compound; case; theory; remark; result
uncovered (111) face of copper; Zn atom (bonded to 2 C, and to 2 Cu of the surface) of intact adsorbed ZnEt2, at a coverage of 0.67/nm²; PBEsol ΔSCF on r2SCAN+rVV10 geometries; "its lab check passed, but had no case like this; its calibration, in a metal, may not carry over; at best metastable, as a reacted form is lower"; core-level Zn 2p3/2 binding energy (from the Fermi level, calibrated to one measured line) 1021.15 eV
clean wurtzite ZnO(10-10); "surface Zn atom (bonded to 2 O, and to 2 F of the adsorbate; level with the adsorbate-free surface's top heavy atom) beside the adsorbed product of the step WF5* → WF4* + F* (earlier: WF6 dissociates at its bond to F), at a coverage of 0.75/nm²"; HSE06 ΔSCF on r2SCAN+rVV10 geometries; "its lab check passed, but had no case like this; its calibration, in a metal, may not carry over; the product may have lower forms"; core-level Zn 2p3/2 binding energy (from the vacuum level of the adsorbate-free surface, calibrated to one measured line) 1027.11 eV
uncovered (111) face of rhodium; Zn atom (bonded to 3 Rh of the surface) of the adsorbed product of the step ZnEt* → Zn* + Et* (earlier: ZnEt2 dissociates at its bond to Et), at a coverage of 1.01/nm²; r2SCAN ΔSCF on r2SCAN+rVV10 geometries; "its lab check passed, but had no case like this; its calibration, in a metal, may not carry over; the product may have lower forms"; core-level Zn 2p3/2 binding energy (from the Fermi level, calibrated to one measured line) 1020.99 eV
bare zinc-blende ZnS(110); "surface Zn atom (bonded to 3 S, and to O of the adsorbate; 0.3 Å below the adsorbate-free surface's top heavy atom) beside intact adsorbed acetylacetone (enol), at a coverage of 0.82/nm²"; HSE06 ΔSCF on r2SCAN+rVV10 geometries; "its lab check passed, but had no case like this; its calibration, in a metal, may not carry over"; core-level Zn 2p3/2 binding energy (from the vacuum level of the adsorbate-free surface, calibrated to one measured line) 1027.30 eV
Ge(100)-(2×1), with one H on each dimer atom; "Zn atom (in C2H5Zn; bonded to C, and to Ge of the surface) of the adsorbed product of the step Ge-H* + ZnEt2 → Ge-ZnEt* + C2H6, coverage 0.78 per nm²"; PBEsol ΔSCF on r2SCAN+rVV10 geometries; "its lab check passed, but had no case like this; its calibration, in a metal, may not carry over; the product may have lower forms"; core-level Zn 2p3/2 binding energy (from the vacuum level of the adsorbate-free surface, calibrated to one measured line) 1026.95 eV
uncovered (0001) face of ruthenium; Zn atom (bonded to 2 C, and to 2 Ru of the surface) of intact adsorbed ZnMe2, at a coverage of 0.99/nm²; PBEsol ΔSCF on r2SCAN+rVV10 geometries; "its lab check passed, but had no case like this; its calibration, in a metal, may not carry over; at best metastable, as a reacted form is lower"; core-level Zn 2p3/2 binding energy (from the Fermi level, calibrated to one measured line) 1021.39 eV